According to HSE06, CsMg3ZnPAs2 [Pmm2] (-1.5% biaxial strain in (010), no Poisson relaxation) has a computed band gap of 1.62 eV.

According to AM05, Sr4Ag3Sn [Pmm2] ((001)-plane biaxial strain: +2%) has a density of states within about 0.2 eV of the Fermi level of 0.686 states/eV per atom.